DFT results

Crystal, Symmetry, Functional, Density of states within about 0.2 eV of the Fermi level [states/eV per atom]
orthorhombic SrAgZnAl2, "Imm2, #44", HSE12s+SOC, 0.414